Computed values

Formula & System & Method & Remark & Mean bond length from Ni to the ligand's carbonyl O [Å] & Mean bond length from Ni to water [Å] & Number of hydrogen bonds donated to the outer waters & Number of hydrogen bonds accepted from the outer waters \\
\hline
dication [Ni(CH4N2O)(H2O)5]²⁺ in water & octahedral, triplet, ligand bound by 1 carbonyl O; ligand, in any protonation state: urea & B3LYP-D4/C-PCM with 12 explicit outer waters & a structure keeps a stray imaginary mode & 2.102 & 2.107 & 10 & 6 \\